Simulation summary

monoclinic WCa2SeO8 [P2/c], +0.75% uniaxial strain along [100] | HSE | longest O–neighbour distance in the first coordination sphere 1.785 Å | average Poisson strain -0.234 %
AgS2TaO7 [Cmcm], +0.8% biaxial strain in the (100) plane | r2SCAN+D3(BJ) | longest O–neighbour distance in the first coordination sphere 1.938 Å
orthorhombic Mn2CaO5 [Pmmn], +2% uniaxial strain along [001] | r²SCAN | longest O–neighbour distance in the first coordination sphere 1.923 Å | average Poisson strain -0.404 %
orthorhombic Cu2Ca3O5 [Immm], +1% biaxial strain in the (010) plane | r²SCAN | longest O–neighbour distance in the first coordination sphere 1.961 Å | strain perpendicular to the (010) plane -0.566 %
monoclinic TiZrK2O6 [Cm], -0.8% uniaxial strain along [100] | HSE | longest O–neighbour distance in the first coordination sphere 2.112 Å | average Poisson strain 0.225 %
triclinic Zr3HfO8 [P1], -0.75% biaxial strain in the (001) plane | r²SCAN | longest O–neighbour distance in the first coordination sphere 2.259 Å | strain perpendicular to the (001) plane 0.510 %
Bi2TeO6 [Cmce] | r²SCAN | longest O–neighbour distance in the first coordination sphere 2.350 Å
orthorhombic Ge2N2O [Imm2], -1% biaxial strain in the (100) plane | GGA-PBEsol | longest O–neighbour distance in the first coordination sphere 1.765 Å | strain perpendicular to the (100) plane 0.129 %
triclinic C7H9NO2S [P1], at 3 GPa | HSE06+D3 | longest O–neighbour distance in the first coordination sphere 1.431 Å | (V − V_0)/V_0 -13.87 %
monoclinic MnZrO4 [P21/c], at 3 GPa | r²SCAN | longest O–neighbour distance in the first coordination sphere 2.121 Å | (V − V_0)/V_0 -1.371 %
C10H6Br2N2O4 [P-1] | HSE06+D3 | longest O–neighbour distance in the first coordination sphere 1.225 Å
triclinic C4H6N4O3Se2 [P-1] | r2SCAN+D3(BJ) | longest O–neighbour distance in the first coordination sphere 1.614 Å